Calculated properties

- otherwise clean GaN(10-10), with one Mg atom in the nearest like top site that isn't bonded to the site, reaction H* + H* → H2(g) (recombinative desorption) at two bonded surface atoms (Ga-H and N-H), 1.32 nm² cell: RPBE//r²SCAN+rVV10 (remark: not checked against measurements) reaction energy to the separated products 1.44 eV, reaction energy with products still adsorbed 1.48 eV, E_des (product) -0.04 eV
- the reaction Rh(cod)(Cp)* + O* → Rh(Cp)* + cyclo[CH(O)CH2CH2CHCHCH2CH2CH]* on Rh(211), cod: 1,5-cyclooctadiene: r²SCAN+rVV10//rev-vdW-DF2 (remark: this method puts whole depositions too far uphill; an adsorbate's ring lies on the surface, and has nearly left its metal; the slab's lower magnetic state isn't used) energy of reaction with all species adsorbed separately -0.87 eV
- elementary step HfI4(ads) + SiI3(ads) → HfI3(ads) + SiI4(ads) on Si-terminated HfSi(210) (b < c < a axis setting): r²SCAN+rVV10//rev-vdW-DF2 (remark: this method puts whole depositions too far uphill; an adsorbate has partly split; a pose with a barely broken bond is lower) energy of reaction with all species adsorbed separately 0.51 eV
- 2×1 dimer-reconstructed diamond(100) surface, one H per dimer atom, etch step (*C)2(*CH)CH + O(g) → (*C)2(*CH)C• + OH(g) (O• taking H), 1.01 nm² slab cell: ωB97M-V//r²SCAN+rVV10 (remark: not checked against measurements; other bonds change too) reaction energy from the separated reactants to the separated products 0.18 eV, ΔE_rxn (separated reactants → adsorbed products, before desorption) -0.74 eV, reaction energy of the product desorption step 0.92 eV
- reaction SiH3CH3* → CH3* + SiH3* on Si-terminated CoSi2(111) precovered with 0.7 iPr-dad per nm², 1.49 nm² cell, iPr-dad: 1,4-diisopropyl-1,4-diazabutadiene: optB88-vdW//rev-vdW-DF2 (remark: not checked against measurements) energy of reaction with all species adsorbed separately -0.62 eV
- cyclo[C(CHC)CHCHCHCH]* + * → cyclo[C(CC)CHCHCHCH]* + H* on RuAl(110) (Al/Ru-terminated): optB88-vdW//rev-vdW-DF2 (remark: not checked against measurements) energy of reaction with all species adsorbed separately 0.11 eV
- reaction Ni(CH3CH(CH2)CH3)Cl* → NiCl* + CH3CH(CH2)CH3* on Al-terminated Ni2Al3(10-11): RPBE//rev-vdW-DF2 (remark: this method puts whole depositions too far uphill) energy of reaction with all species adsorbed separately -0.43 eV
- CH2CCHNCH2* dissociating to CH2CCHNCH* + H* on Al/Cu-terminated θ-CuAl2(101): r²SCAN+rVV10//rev-vdW-DF2 (remark: not checked against measurements) energy of reaction with all species adsorbed separately 0.21 eV
- ScF3(100) at its fivefold site, ligand transfer F* + HCOOH → HCOO* + HF, which hands HCOO to a top Sc atom (originally bonded to 5 F), 1.62 nm² cell: r²SCAN+rVV10 (remark: not checked against measurements; the product has a lower form) reaction energy from the separated reactants to the separated products -0.09 eV, reaction energy of the product desorption step 1.42 eV
- InF3(01-12) slab, ligand transfer F* + SiHCl(CH3)2 → H* + SiFCl(CH3)2, which hands H to a top In atom (originally bonded to 6 F), 1.17 nm² slab cell: RPBE//r²SCAN+rVV10 (remark: not checked against measurements; other bonds change too) reaction energy from the separated reactants to the separated products -0.30 eV, ΔE_rxn (separated reactants → adsorbed products, before desorption) -0.32 eV, reaction energy of the product desorption step 0.01 eV
- Ni(CO)4* + O* → Ni(CO)3* + CO2* step on the (111) surface of Ni: r²SCAN+rVV10//rev-vdW-DF2 (remark: this method puts whole depositions too far uphill) energy of reaction with all species adsorbed separately 0.09 eV
- bare amorphous InGaZnO4, reaction WF6 → WF5* + F* (dissociative adsorption), 1.16 nm² cell: HSE06-D3(BJ)//r²SCAN+rVV10 (remark: not checked against measurements; one patch of a glass that a learned potential made; other bonds change too) relative energy of the product (non-interacting reactants taken as zero) -2.63 eV
- the reaction AlH3(N(CH3)3)* → AlH2(N(CH3)3)* + H* on Al-terminated NiAl(100): r²SCAN+rVV10//rev-vdW-DF2 (remark: this method puts whole depositions too far uphill) energy of reaction with all species adsorbed separately 0.14 eV
- Si(100)-(2×1), with one F on each dimer atom, etch step (*Ge)2(*GeF)SiF + F2(g) → (*Ge)(*GeF)SiF2 + *GeF (F2 breaking the Si-Ge back bond; Ge in place of three of the site's Si neighbours), 1.18 nm² cell: rev-vdW-DF2//r²SCAN+rVV10 (remark: not checked against measurements) E_rxn (product minus isolated reactants) -6.22 eV
- β-phase Si3N4(0001) at coverages of 6.0 NH2 nm⁻² and 6.0 NH nm⁻², reaction N-Si(SiCl3)Cl2* + NH2 → N-Si(SiCl3)Cl(NH2)* + Cl (ligand's substitution by a radical; following N-H* + Si2Cl6 → N-Si(SiCl3)Cl2* + HCl; the grafted Si is bonded to one NH of the surface; SiCl3 = trichlorosilyl), A_cell = 1.50 nm²: HSE06-D3(BJ)//r²SCAN+rVV10 (remark: not checked against measurements) reaction energy from separated reactants to separated products 0.05 eV
- amorphous Si2N2O with 1.7 NH2, 3.4 OH and 3.4 NH per nm², reaction NH2* + H2S → SH* + NH3 (surface group's replacement), A_cell = 1.18 nm²: HSE06-D3(BJ)//r²SCAN+rVV10 (remark: not checked against measurements; its edge-sharing tetrahedra may be unusually reactive; one patch of a glass that a learned potential made; the by-product is still bonded) energy of the adsorbed products relative to the separated reactants, prior to desorption -0.16 eV, energy cost of releasing the product molecule from the surface into the gas phase 0.08 eV
- F-terminated α-Al2O3(0001) (15.3 F/nm²), ligand transfer F* + B(CH3)3 → CH3* + BF(CH3)2, which hands CH3 to a top Al atom (originally bonded to 3 O and 3 F), 1.37 nm² slab cell: rev-vdW-DF2//r²SCAN+rVV10 (remark: not checked against measurements; a surface atom is also pulled from its site) ΔE_rxn (separated reactants → adsorbed products, before desorption) 1.76 eV
- dissociation of adsorbed PH3 into PH2* and H* on Si-terminated Mo5Si3(110): optB88-vdW//rev-vdW-DF2 (remark: not checked against measurements) energy of reaction with all species adsorbed separately -1.00 eV
- Al(CH3)3_ads + WOF4_ads → Al(CH3)3F_ads + WOF3_ads over W(110): optB88-vdW//rev-vdW-DF2 (remark: this method puts whole depositions too far uphill; a pose with a barely broken bond is lower) energy of reaction with all species adsorbed separately -0.67 eV
- reaction Ru(CH2CHCHCH2)(PhEt)* + O* → Ru(PhEt)* + CH2CHCHCH2O* on Ru(10-11), PhEt: ethylbenzene: optB88-vdW//rev-vdW-DF2 (remark: this method puts whole depositions too far uphill; an adsorbate's ring lies on the surface, and has nearly left its metal) energy of reaction with all species adsorbed separately 0.58 eV
- cleavage of cyclo[CH(SiI3)CHCHCHCH]* into C5H5* and SiI3* on the Si-terminated (021) facet of C49-phase TiSi2 (cell edges a < c < b): r²SCAN+rVV10//rev-vdW-DF2 (remark: not checked against measurements; the surface itself rearranges; an adsorbate has partly split) energy of reaction with all species adsorbed separately -0.55 eV
- α-cristobalite SiO2(101) with 4.9 single silanols per nm², reaction O-AlMe(OiPr)* + OH → O-Al(OiPr)(CH2)* + H2O (hydrogen abstraction by a radical; following O-H* + AlMe2(OiPr) → O-AlMe(OiPr)* + CH4; the grafted Al is bonded to one O and one OH of the surface), 1.63 nm² cell: rev-vdW-DF2//r²SCAN+rVV10 (remark: not checked against measurements) reaction energy from separated reactants to separated products -0.84 eV, energy of the adsorbed products relative to the separated reactants, prior to desorption -1.74 eV, energy cost of releasing the product molecule from the surface into the gas phase 0.90 eV
- Langmuir–Hinshelwood reaction of Ir(acac)2 with atomic oxygen to give Ir(CH3C(O)CHC(CH2)O)(acac)* and OH* on the Ir(100) facet, acac: acetylacetonate: rev-vdW-DF2 (remark: this method puts whole depositions too far uphill) energy of reaction with all species adsorbed separately -0.67 eV
- reaction SiH3CH3* → CH3* + SiH3* on Mo/Si-terminated tetragonal MoSi2(110): optB88-vdW//rev-vdW-DF2 (remark: not checked against measurements) energy of reaction with all species adsorbed separately 0.45 eV